BiAuSr (P63/mmc, #194)
functional: DFT (r2SCAN)
enthalpy of formation: -0.85 eV per atom

Na2RbAs (Fm-3m, #225)
functional: DFT (LDA)
enthalpy of formation: -0.45 eV per atom

TlAg2BSe4 (I-4, #82)
functional: PET-OMAD-S (machine-learned potential)
enthalpy of formation: -0.11 eV per atom

K2InCl5 (C2)
functional: DFT (r2SCAN)
enthalpy of formation: -1.83 eV per atom